DFT results

p(2×1)-O/Mo(110) (0.5 ML, threefold hollow), Al atom (bonded to 3 Cl, and to O of the surface) of intact adsorbed AlCl3, adsorbate coverage of 0.89 per nm² by r2SCAN on r2SCAN+rVV10 geometries (remark: at best metastable, as a reacted form is lower) => ground-state Bader charge of Al 2.41 e, final-state Bader charge of Al, including the core-hole charge 2.58 e, adsorbate's uptake of Bader electrons in response to core ionisation (overstates the charge transfer) 0.48
gas-phase abstraction Ir(acac)(CO)2 + Cl → Ir(CH3C(O)CHC(CH2)O)(CO)2 + HCl, acac: acetylacetonate by ωB97M-V//ωB97X-D3(BJ) (remark: this method missed its lab check on transition metals' reaction enthalpies) => enthalpy change of the reaction at 298 K -36.2 kJ mol⁻¹, molar Gibbs energy change on reaction at 100 °C and a pressure of 1 bar -45.4 kJ mol⁻¹, molar Gibbs energy change on reaction at 200 °C and a pressure of 1 bar -48.3 kJ mol⁻¹, molar Gibbs energy change on reaction at 300 °C and a pressure of 1 bar -51.3 kJ mol⁻¹, molar Gibbs energy change on reaction at 400 °C and a pressure of 1 bar -54.4 kJ mol⁻¹
AlN(10-10), with one NH2 on each top Al and one H on each top N, band of the Hf-Cl stretch of Cl bonded to Hf (one mode per cell) at the reacting site after the step N-H* + HfCl4 → N-HfCl3* + HCl, 0.9 nm² cell by GGA-PBEsol (remark: not checked against measurements; the product may have lower forms; less sure, as it couples to atoms that were held; rough, from few k-points) => infrared band strength per cell, summed over the two in-plane axes 15 km/mol
amorphous Ga-Zn-O with Ga:Zn = 1:1, O atom (bonded to 2 Ga and 1 Zn at 1.83 to 1.96 Å), quenched, defect-free, sample ID 1 by r2SCAN with semicore states (remark: such values missed their lab check; a learned potential made the glass) => oxygen-17 quadrupolar coupling C_Q 5.29 MHz
CoAl (space group No. 221), freestanding [111]-oriented nanowire, 0.84 nm in diameter,, 24 atoms/cell, cell formula Al12Co12 by GGA-PBEsol => electronic density of states at the Fermi energy, N(EF) 1.10 states/(eV atom)
C (space group Fd-3m), in tension along [100], other stresses relaxed by r²SCAN => volumetric strain at a tensile strain of 15% 14.3 %, volumetric strain at a tensile strain of 17.5% 17.1 %, volumetric strain at a tensile strain of 20% 20.3 %, volumetric strain at a tensile strain of 22.5% 23.5 %, volumetric strain at a tensile strain of 25% 26.7 %, volumetric strain at a tensile strain of 27.5% 30.2 %
gas-phase reaction ZrI4 → ZrI3 + I by a collision-limit estimate on ωB97M-V//PBE0-D3(BJ) with Lindemann falloff (remark: not checked against measurements) => log10 of the upper-bound first-order rate constant (s⁻¹) at 300 °C under 100 Pa of N2 -11.6
pristine (-111) facet of m-HfO2, N atom (in C2H6N; bonded to 2 C, and to Hf of the surface) of reacted SiMe2(NMe2)2 (split into C4H12NSi (on Hf and O) and C2H6N (on Hf)), adsorbate coverage of 0.76 per nm² by HSE06 ΔSCF on r2SCAN+rVV10 geometries (remark: its lab check passed, but had no case like this; other products may be lower) => N 1s XPS peak position on a binding-energy scale zeroed at the adsorbate-free surface's vacuum level and calibrated with one measured line 402.39 eV
amorphous Ga2O3, Ga atom (bonded to 5 O; 3.54 Å from the defect) at an O vacancy (charge +2; the missing O was bonded to 3 Ga; nearest metals Ga at 2.1 Å, Ga at 2.4 Å, Ga at 3.0 Å, Ga at 3.2 Å and Ga at 3.5 Å) by LAK on r2SCAN geometries (remark: such values missed their lab check; a learned potential made the glass; the structure isn't a minimum in HSE06; includes a lasting rearrangement of the glass) => ⁷¹Ga NMR quadrupolar coupling parameter C_Q -11.6 MHz
the aqueous cleavage of the Ge-Ge bond of GeH2F-GeH3 (a cluster model of germanium) by HF2⁻, 3 further explicit waters, etchant at 1 mol/L, associative path by PBE0-D3(BJ)/SMD//B3LYP-D4 (remark: this method missed its lab check; no saddle was found, so a constrained structure stands in for it) => Gibbs energy of activation Δ‡G for TS1 measured from the isolated reactants (formation of the Ge-F bond, 25 °C) 37.9 kJ mol⁻¹
bare, unpassivated (0001) surface of the α polymorph of Al2O3, F atom (in CF; bonded to C) of reacted CF2 (split into CF (on Al and O) and F (on Al)), adsorbate coverage of 0.73 per nm² by r2SCAN on r2SCAN+rVV10 geometries (remark: other products may be lower) => ground-state Bader charge of F -0.67 e, final-state Bader charge of F, including the core-hole charge 0.04 e, adsorbate's uptake of Bader electrons in response to core ionisation (overstates the charge transfer) 0.39
glassy Hf2Si2O5N2, reaction Hf-N + HF → Hf-F + H-N of one molecule with one Hf-N bond, at one 2.12 Å bond picked for a low product, with the attacked Hf bonded to 3 N and 3 O, and the leaving N to 2 Si and 1 Hf at angles of 121° and 123° to the bond by PBE0-D3(BJ) on r2SCAN+rVV10 geometries (remark: the same calculation in r2SCAN+rVV10 missed its lab check on reaction energies; a learned potential made the glass; other bonds change too; the search is unsure in glasses with a metal; the molecule splits at another bond first; the attacked bond doesn't fully break) => reaction energy relative to the gas-phase molecule and the pristine glass (negative = exothermic) -1.95 eV
substitutional Si on the Ni site at the Σ3 (111)[1-10] symmetric tilt grain boundary in NiSi2 (fluorite structure), antisite areal density 1/0.88 nm⁻² by r²SCAN (remark: not checked against measurements) => change in interfacial cohesion per antisite atom from the Rice-Wang thermodynamic model (negative = embrittling), antisite atom relaxed to its most stable site on either fracture surface -0.02 eV, antisite-induced change in the work of separation per area, most stable site on either fracture surface 0.00 J/m^2, surface segregation energy E_seg^surf relative to the antisite in bulk NiSi2, antisite at its most stable site on either fracture surface (negative if bound) -1.01 eV
CoSi (space group P213), free-standing 1 nm diameter [110] nanowire, 46 atoms per repeat, as Co23Si23 by PBEsol on rescaled r2SCAN geometries (remark: not checked against measurements) => energy per atom relative to the bulk crystal at 0 K 0.708 eV/atom, effective surface energy γ_eff at 0 K (excess energy per nominal area) 2.68 J/m^2
GeSi3 (space group P-4m2), interstitial Mn, an ordered alloy by r2SCAN with HSE06 band edges (remark: a lower state may be missing; a charge may not be stable; this method missed its lab check on levels) => ZPL energy for electron capture by the +2 charge state 0.67 eV, relaxation energy E_rel (electron capture, initial charge +2) 0.04 eV, luminescence band width at 300 K for capture of an electron by the defect with charge +2 0.11 eV
V_O near the interface of m-HfO2 (001) over amorphous SiO2, 6.0 Å into the amorphous SiO2 from interface 1, total charge +1, reaction: Si-H-Si → Si-Si + H on a nearby anion by r2SCAN + transition-state theory with a kT/h prefactor (remark: one path at one site in one model; not checked against measurements) => log10(kf/s⁻¹) with zero-point energy correction at 125 °C -11.7, log10(kf/s⁻¹) with zero-point energy correction at 400 °C -1.4, log10 of the reverse-reaction rate per second with zero-point vibrational energy correction, 125 °C -1.9, log10 of the reverse-reaction rate per second with zero-point vibrational energy correction, 400 °C 4.4
Pd2In (space group No. 62), after r2SCAN structural relaxation, unit cell with b < a < c by GGA-PBEsol => mean Fermi velocity vF 6.62 ×10⁵ m/s
polar orthorhombic (Pca21) ZrO2 with Y on 6.25% of the cation sites, Si on 3.12% of the cation sites and compensating vacancies on 1.56% of the O sites, stress-free, one quasi-random Zr29Y2SiO63 cell by r2SCAN+rVV10 => effective CN of O 3.2, average bond distance of O to its bonded neighbors 2.112 Å
gas-phase reaction SnH3(CF3) → SnH2(CF3) + H by a collision-limit estimate on ωB97M(2)//PBE0-D3(BJ) (remark: not checked against measurements) => common logarithm of an upper bound on the high-pressure-limit rate constant in s⁻¹ at 200 °C -18.2, common logarithm of an upper bound on the high-pressure-limit rate constant in s⁻¹ at 300 °C -12.0, common logarithm of an upper bound on the high-pressure-limit rate constant in s⁻¹ at 400 °C -7.6
pair of neutral Cl and Xe atoms in vacuum, lowest-energy state found, with respect to the isolated atoms by scalar-relativistic ωB97M-V (remark: not checked against measurements) => potential energy of interaction with the atoms 1.2 Å apart 85.01 eV, potential energy of interaction with the atoms 1.3 Å apart 58.00 eV, potential energy of interaction with the atoms 1.4 Å apart 39.57 eV, potential energy of interaction with the atoms 1.5 Å apart 27.17 eV, potential energy of interaction with the atoms 1.6 Å apart 18.84 eV, potential energy of interaction with the atoms 1.8 Å apart 9.069 eV
gas-phase dissociative electron attachment e⁻ + Zr(NMe2)(OH)2 → Zr(NMe2)(OH)⁻ + OH by PBE0-D3(BJ)//ωB97X-D3(BJ) (remark: not checked against measurements) => minimum energy thermochemically required for the reaction at 0 K 5.17 eV
the first transition state in the aqueous cleavage of the Ge-O bond of GeH2(GeH3)-OH (a cluster model of germanium) by H2O2 (keeping its O-O bond), 3 further explicit waters, etchant at 1 mol/L, associative path; at this point: Ge-O forms and 2 H transfers by B3LYP-D4/C-PCM => distance between the central Ge and the leaving O 1.981 Å, imaginary-mode frequency νi (magnitude) 236 cm⁻¹, incipient Ge–O bond length 2.155 Å, angle of the bond being formed to the leaving-group bond 172 degrees
amorphous SiO2 with 4.1 OH per nm², carrying the product of O-H* + MoCp2H2 → O-MoH(C5H5)2* + H2, reaction MoH(C5H5)2* + H2 → MoH2(C5H5)2* + H* (with that H on an atom that held the fragment), A = 1.45 nm² per cell by HSE06-D3(BJ)//r2SCAN+rVV10 (remark: not checked against measurements; a product has no bond to the surface, and might desorb; one patch of a glass that a learned potential made; other bonds change too; the precursor's own reaction is doubtful; the slab has a lower form) => ΔEr for forming the adsorbed products from the non-interacting reactants -0.48 eV
elementary step NH2* + * → NH* + H* on Rh(111) by harmonic transition-state theory on optB88-vdW//rev-vdW-DF2 (remark: the same calculation in rev-vdW-DF2 missed its lab check on barriers) => log10 of the forward rate constant in s⁻¹ at 200 °C 4.4, log10 of the forward rate constant in s⁻¹ at 300 °C 6.0, log10 of the forward rate constant in s⁻¹ at 400 °C 7.1, common logarithm of the rate constant of the back reaction in s⁻¹ per site, at 300 °C and unit coverages 3.0
H⁺ release from aqueous [Sn(OH)3(H2O)3]⁺ to form dissolved [Sn(OH)4(H2O)2] by ωB97M-V/SMD//B3LYP-D4 with 12 explicit outer waters plus a DLPNO-CCSD(T) correction found without them (remark: the same calculation in ωB97M-V/SMD missed its lab check; the method's mean absolute error on like measurements is 1.9 log units; a structure keeps a stray imaginary mode) => pKa value at 25 °C 4.1
Ti5Si3 (space group P63/mcm), Si on Ti's site, the 6g Ti site by r²SCAN => ΔV_rel, 192-site supercell -3.4 Å3, nearest defect atom–Si distance 2.56 Å, Δr(Si), displacement of the defect atom from the site centre 0.12 Å
gas-phase dissociative ionization e⁻ + GaMe2(SH) → GaMe2 + SH⁺ + 2 e⁻ by PBE0-D3(BJ)//ωB97X-D3(BJ) (remark: not checked against measurements) => minimum energy thermochemically required for the reaction at 0 K 14.13 eV
gaseous HO2, name: hydroperoxyl radical by ωB97M-V//ωB97X-D3(BJ) => adiabatic ionisation energy 11.23 eV, EA_adiab 0.91 eV
reaction Co(acac)2(g) + 2 SiH4(g) → CoSi2(s) + 2 CH3CCH(g) + C2H4(g) + 2 CO(g) + 3 H2(g) + 2 H2O(g), acac: acetylacetonate by RPBE//rev-vdW-DF2 (remark: this method missed its lab check, putting depositions too far uphill) => ΔEel for the reaction 3.49 eV, Gibbs reaction energy at 200 °C, all gases at 1 bar each -1.90 eV, Gibbs reaction energy at 300 °C, all gases at 1 bar each -2.93 eV, Gibbs reaction energy at 400 °C, all gases at 1 bar each -3.97 eV
interstitial N at the coincidence interface of Si-terminated CoSi2(111) with bcc Ta(110), one solute per 1.22 nm² of interface, lattice-matched at 5:8 surface cells with a 24.7° twist, mismatch strain of 0.5% and -1.5% taken up by Ta by RPBE (remark: not checked against measurements; an idealized interface, with no sites tried inside the Ta) => ΔE_seg for the preferred segregation site, vs an interstitial site in bulk CoSi2 (<0 = bound) -3.52 eV
the gas-phase dissociation Rh(CO)2(NO) → Rh(CO)(NO) + CO by PBE0-D3(BJ)//ωB97X-D3(BJ) (remark: not checked against measurements) => bond dissociation energy D_0 1.24 eV
Ta (space group No. 229), uniaxial tension along [111] superimposed on a constant hydrostatic pressure of 4 GPa, other stress components relaxed, stress and strain relative to the hydrostatic state by r²SCAN (remark: the structure may change to another form before the highest stress) => minimum acoustic wave modulus ρv_min² (20% strain in tension) 23.3 GPa